Computed values

crystal, case, functional, remark, common logarithm of the reaction rate in s⁻¹ per open site under 1 Torr of reactant gas at 100 °C, common logarithm of the reaction rate in s⁻¹ per open site under 1 Torr of reactant gas at 200 °C, common logarithm of the reaction rate in s⁻¹ per open site under 1 Torr of reactant gas at 300 °C, common logarithm of the reaction rate in s⁻¹ per open site under 1 Torr of reactant gas at 400 °C, "log10 k for the surface reaction of the adsorbed reactant (k in s⁻¹, 100 °C)", "log10 k for the surface reaction of the adsorbed reactant (k in s⁻¹, 200 °C)"
(101) face of α-cristobalite (SiO2) bearing 4.9 single silanols (≡Si–OH) per square nanometre, "reaction O-InMe2* + N2O → O-InMe(OMe)* + N2 (oxidant's insertion; following O-H* + InMe3 → O-InMe2* + CH4; the grafted In is bonded to one O and one OH of the surface), cell area 1.63 nm²", transition-state theory on rev-vdW-DF2//r²SCAN+rVV10, not checked against measurements, -19.5, -14.7, -11.6, -9.4, -12.9, -7.6